Simulation summary

F-substituted a-HfO₂ that started with 6.7 OH per nm², with 3.3 F per nm² replacing OH, recoil ejection of F from the surface, single trajectory, F bonded to 2 Hf atoms of the slab and 1.93 Å lower than the highest atom, given 9.932 eV of kinetic energy along the outward normal, 1.19 nm² supercell, T = 0 K
functional: r2SCAN molecular dynamics
remark: the fragment may still share charge with the slab where its flight was stopped; a learned potential made the glass
normal component of the F kinetic energy after 5.42 fs: 9.36 eV
normal component of the F kinetic energy after 11.14 fs: 7.87 eV
normal component of the F kinetic energy after 16.38 fs: 6.34 eV
normal component of the F kinetic energy after 23.51 fs: 4.78 eV
normal component of the F kinetic energy after 31.67 fs: 3.70 eV
normal component of the F kinetic energy after 39.13 fs: 3.07 eV